DFT results

compound & system & functional & theoretical bandgap [eV] \\
\hline
BiSb3Se6 & two-dimensional (2D) nanosheet & HSE06@PBE & 1.0 \\